compound, symmetry, method, result, measured
CaAu6Ge2, P6/mmm, r2SCAN, D_calc 11.55 g/cc; decomposition energy (negative if stable) 164 meV atom⁻¹; cohesive energy of the solid 3.49 eV/atom; electronic density of states at the Fermi level N(EF) 0.31 per eV per atom, -
L12 NbZn3, -, r2SCAN, D_calc 8.08 g/cc; decomposition energy (negative if stable) -24 meV atom⁻¹; cohesive energy of the solid 2.91 eV/atom; electronic density of states at the Fermi level N(EF) 0.32 per eV per atom, -
LaCuI, C2/m, r2SCAN+rVV10, D_calc 5.94 g/cc; decomposition energy (negative if stable) 10 meV atom⁻¹; cohesive energy of the solid 4.19 eV/atom; electronic density of states at the Fermi level N(EF) 0.25 per eV per atom, -
La3NiGa, C2/m, r2SCAN, D_calc 6.90 g/cc; decomposition energy (negative if stable) 28 meV atom⁻¹; cohesive energy of the solid 4.24 eV/atom; electronic density of states at the Fermi level N(EF) 0.89 per eV per atom, -
SiAs4Te7, P-3m1, r2SCAN+D4, D_calc 6.14 g/cc; decomposition energy (negative if stable) 80 meV atom⁻¹, -
BaSr2MgSi2O8, P-3m1, r2SCAN+rVV10, D_calc 4.77 g/cc; decomposition energy (negative if stable) -24 meV atom⁻¹; cohesive energy of the solid 6.20 eV/atom, -
K2ZnGeTe4, I-42m, r2SCAN, D_calc 4.63 g/cc; decomposition energy (negative if stable) -1 meV atom⁻¹; cohesive energy of the solid 2.74 eV/atom, -
HgZn2O3, Fdd2, r2SCAN, D_calc 7.81 g/cc; decomposition energy (negative if stable) 82 meV atom⁻¹; cohesive energy of the solid 3.13 eV/atom; electronic density of states at the Fermi level N(EF) 0.00 per eV per atom, -
SiSe (silicon monoselenide), C2/m, r2SCAN+rVV10, D_calc 3.39 g/cc; decomposition energy (negative if stable) 99 meV atom⁻¹; cohesive energy of the solid 4.03 eV/atom, -
SrGaGeH, P3m1, r2SCAN+rVV10, D_calc 5.08 g/cc; decomposition energy (negative if stable) -51 meV atom⁻¹; cohesive energy of the solid 3.45 eV/atom, -
Ti2C, R-3m, r2SCAN, D_calc 4.52 g/cc; decomposition energy (negative if stable) 20 meV atom⁻¹; cohesive energy of the solid 6.38 eV/atom; electronic density of states at the Fermi level N(EF) 0.67 per eV per atom, -
TaNi2TeSe, Pnma, r2SCAN+rVV10, D_calc 9.07 g/cc; decomposition energy (negative if stable) -4 meV atom⁻¹; cohesive energy of the solid 5.14 eV/atom; electronic density of states at the Fermi level N(EF) 0.52 per eV per atom, -
Hg3Cd8NbSe12, P1, r2SCAN+rVV10, D_calc 6.11 g/cc; decomposition energy (negative if stable) 126 meV atom⁻¹; cohesive energy of the solid 2.70 eV/atom; electronic density of states at the Fermi level N(EF) 0.09 per eV per atom, -
Ti2Sn3O10, Cmm2, r2SCAN+rVV10, D_calc 5.97 g/cc; decomposition energy (negative if stable) 30 meV atom⁻¹; cohesive energy of the solid 5.74 eV/atom, -
LiNb2Te4, P3m1, optB86b-vdW, D_calc 6.47 g/cc; decomposition energy (negative if stable) 64 meV atom⁻¹; electronic density of states at the Fermi level N(EF) 0.67 per eV per atom, -
Mg5ZrPd6, Immm, r2SCAN, D_calc 7.21 g/cc; decomposition energy (negative if stable) 2 meV atom⁻¹; cohesive energy of the solid 3.95 eV/atom; electronic density of states at the Fermi level N(EF) 0.43 per eV per atom, -
HfCo4Al, F-43m, r2SCAN, D_calc 9.54 g/cc; decomposition energy (negative if stable) 93 meV atom⁻¹; cohesive energy of the solid 5.09 eV/atom; electronic density of states at the Fermi level N(EF) 1.06 per eV per atom, -
Fe5Ni6Si, C2/m, r2SCAN, D_calc 8.21 g/cc; decomposition energy (negative if stable) 37 meV atom⁻¹; cohesive energy of the solid 4.83 eV/atom; electronic density of states at the Fermi level N(EF) 0.55 per eV per atom, -
Fe2VSe3, Pmmn, r2SCAN+rVV10, D_calc 5.45 g/cc; decomposition energy (negative if stable) 101 meV atom⁻¹; cohesive energy of the solid 4.34 eV/atom; electronic density of states at the Fermi level N(EF) 0.30 per eV per atom, -
Nb4BeC2, C2/m, r2SCAN, D_calc 7.16 g/cc; decomposition energy (negative if stable) 193 meV atom⁻¹; cohesive energy of the solid 6.73 eV/atom; electronic density of states at the Fermi level N(EF) 0.50 per eV per atom, -
Np2Ir3Ga, P63/mmc, r2SCAN, D_calc 17.31 g/cc; decomposition energy (negative if stable) -56 meV atom⁻¹; cohesive energy of the solid 6.30 eV/atom; electronic density of states at the Fermi level N(EF) 0.69 per eV per atom, -
Cs2NaGaP2, Ibam, r2SCAN, D_calc 3.95 g/cc; decomposition energy (negative if stable) -33 meV atom⁻¹; cohesive energy of the solid 2.61 eV/atom, "Cs2NaGaP2 (phase not stated): density 4.01 g/cm³ (orthorhombic, X-ray density)"
Sr4ZnO5, I4, r2SCAN, D_calc 5.19 g/cc; decomposition energy (negative if stable) 117 meV atom⁻¹; cohesive energy of the solid 4.88 eV/atom, -
HfPdGa, P-62m, r2SCAN, D_calc 11.54 g/cc; decomposition energy (negative if stable) 11 meV atom⁻¹; cohesive energy of the solid 5.20 eV/atom; electronic density of states at the Fermi level N(EF) 0.26 per eV per atom, -
Rh2ZnB, Cmcm, r2SCAN, D_calc 9.90 g/cc; decomposition energy (negative if stable) -18 meV atom⁻¹; cohesive energy of the solid 5.12 eV/atom; electronic density of states at the Fermi level N(EF) 0.34 per eV per atom, -
NiIn12V3O28, Imm2, r2SCAN, D_calc 6.49 g/cc; decomposition energy (negative if stable) 85 meV atom⁻¹; cohesive energy of the solid 4.75 eV/atom, -
MgTaPd6, P4/mmm, r2SCAN, D_calc 11.53 g/cc; decomposition energy (negative if stable) 8 meV atom⁻¹; cohesive energy of the solid 4.83 eV/atom; electronic density of states at the Fermi level N(EF) 0.36 per eV per atom, -
Mg3BN3 (magnesium boronitride), P4/mmm, r2SCAN, D_calc 2.81 g/cc; decomposition energy (negative if stable) 63 meV atom⁻¹; cohesive energy of the solid 4.66 eV/atom, "Mg3BN3 (hexagonal, Mg3BN3(I), low-pressure phase, P63/mmc): density 2.39 g/cm³"
MgRhSi, Pnma, r2SCAN+rVV10, D_calc 5.65 g/cc; decomposition energy (negative if stable) -71 meV atom⁻¹; cohesive energy of the solid 4.88 eV/atom; electronic density of states at the Fermi level N(EF) 0.36 per eV per atom, -
polarite (Pd2PbBi), -, r2SCAN, D_calc 12.34 g/cc; decomposition energy (negative if stable) 16 meV atom⁻¹; cohesive energy of the solid 3.60 eV/atom; electronic density of states at the Fermi level N(EF) 0.36 per eV per atom, -
MgPtBi, F-43m, r2SCANh, D_calc 10.62 g/cc; decomposition energy (negative if stable) -1 meV atom⁻¹, -
Zr6AlO, R-3, r2SCAN, D_calc 6.18 g/cc; decomposition energy (negative if stable) 89 meV atom⁻¹; cohesive energy of the solid 5.90 eV/atom; electronic density of states at the Fermi level N(EF) 0.87 per eV per atom, -